Calculated properties

## CuI2Br (space group P21/m)
PBEsol results
hole effective mass (harmonic mean over directions): 1.224 m₀
arithmetic mean of the Voigt and Reuss shear moduli: 9.62 GPa
E_Hill: 24.33 GPa
Poisson's ratio from the Hill-averaged bulk and shear moduli: 0.264
longitudinal wave velocity of the polycrystalline aggregate: 2.374 km/s

## Ni4Au2CuAg2 (space group C2/m)
r2SCAN results
magnetic moment per atom: 0.20 Bohr magnetons per atom

## Mo7RuN8 (space group P3m1), carbon dopant on a nitrogen site (C_N) (site 4 of 4), 1/16 substitution
HSE06 results
remark: doubtful: it includes the strain energy of another functional's geometry
substitution energy E_sub: 0.97 eV

## GaP(001) (space group P42/mnm), film 7.7 angstroms in thickness
TPSS results
IP: 5.51 eV
experiment: GaP (F-43m): ionisation energy = 5.86 eV

## CaMg8Al4 (space group C2/m), neutral oxygen interstitial (O_i), 26-atom supercell
LDA results
DOS within ~0.4 eV of E_F: 0.374 states/eV per atom

## Pb6STe5 (space group P-3m1)
PET-OMat-S (machine-learned potential) results
arithmetic mean of the Voigt and Reuss shear moduli: 18.98 GPa
E_Hill: 48.98 GPa
c11: 63.00 GPa
c12: 23.25 GPa
c13: 31.35 GPa
c33: 52.29 GPa

## Pt2PdB(100) (space group Cmcm), film 6.7 angstroms in thickness
r2SCAN+SOC results
remark: doubtful
DOS within ~0.2 eV of E_F: 0.409 states/eV per atom

## TiNb2Mo3(010) (space group Cmm2), film 4.5 angstroms in thickness
r2SCAN results
DOS within ~0.2 eV of E_F: 1.176 states/eV per atom

## Zr4PtGa (space group I422)
PET-OMat-S (machine-learned potential) results
average volume per atom: 20.5 Å3/atom

## La2MoO5 (space group I4/m), iron dopant on a molybdenum site (Fe_Mo), 1/4 substitution
r2SCAN results
substitution energy E_sub: 1.77 eV

## K2Pb2AsSb(11-20) (space group P3m1), film 6.6 angstroms in thickness
HSE06 results
calculated VBM–CBM gap: 0.79 eV

## MoSiC2 (space group R3m), neutral missing carbon atom (V_C) (next to 3 Mo and 1 Si), 32-atom supercell
r2SCAN results
mean outward NN displacement Δr around the defect: -0.162 Å
maximum host-atom displacement Δr_max: 0.204 Å

## CdAlAsSe (space group R3m), (11-20) surface, 4.1 Å film
HSE06 results
mean nearest-neighbor separation: 2.429 Å
extent of the slab's atomic coordinates along the surface normal: 2.549 Å
minimum interatomic distance: 2.375 Å

## BaMgZnGa2(100) (space group I-4m2), film 4.5 angstroms in thickness
LDA results
DOS within ~0.2 eV of E_F: 0.521 states/eV per atom

## La3Ga2Ge4 (space group C2/m)
PBEsol results
average volume per atom: 22.9 Å3/atom

## Y2FeGa6(111) (space group Fm-3m), film 14.8 angstroms in thickness
HSE06 results
magnetic moment per atom: 0.26 Bohr magnetons per atom